DFT results

According to r2SCAN+rVV10, BiAs$_2$S$_4$ (space group P1) has a mean Bader charge (Bi) of 1.35 e, a mean Bader charge (As) of 0.75 e and a mean Bader charge (S) of -0.71 e.
At the r2SCAN meta-GGA level, HfNbMn (space group Imma) shows a net magnetic moment of 0.00 μB per atom.
At the r2SCAN meta-GGA level, YScMg$_4$ (space group F$\bar{4}$3m) shows a volume of 24.8 Å³ per atom.
At the r2SCAN meta-GGA level, MgZrPtGa (space group F$\bar{4}$3m) shows a formation energy of -0.75 eV per atom.